{"compound": "BaCo2GdO5", "space_group": "P4/mmm", "method": "r²SCAN+U", "net moment [μB per atom]": 0.78}
{"compound": "Mn2TiO4", "space_group": "P4322", "method": "r²SCAN+U", "net moment [μB per atom]": 0.00, "lab value": "Mn2TiO4 (inverse spinel, Fd-3m): saturation moment per atom = 0.071 μB (0 K)"}
{"compound": "Ir3O12Sr5", "space_group": "P-62m", "method": "r²SCAN", "net moment [μB per atom]": 0.08}
{"compound": "CrNbP", "space_group": "Pnma", "method": "r²SCAN", "net moment [μB per atom]": 0.62}
{"compound": "BaCuGaSr", "space_group": "R3m", "method": "r²SCAN+rVV10", "net moment [μB per atom]": 0.08}
{"compound": "NiAs-type NiTe", "method": "r²SCAN", "net moment [μB per atom]": 0.00}
{"compound": "tetragonal FeS", "method": "r²SCAN+rVV10", "net moment [μB per atom]": 0.00}
{"compound": "Ca2CoIr", "space_group": "R3m", "method": "r²SCAN+rVV10", "net moment [μB per atom]": 0.00}
{"compound": "V6O13", "space_group": "Fmmm", "method": "r²SCAN", "net moment [μB per atom]": 0.00}
{"compound": "monoclinic CuF2", "space_group": "P21/c", "method": "r²SCAN", "net moment [μB per atom]": 0.00}
{"compound": "Fe12Hf2P7", "space_group": "P-6", "method": "r²SCAN", "net moment [μB per atom]": 0.01}
{"compound": "CaNi2O5", "space_group": "Pmmn", "method": "r²SCAN", "net moment [μB per atom]": 0.00}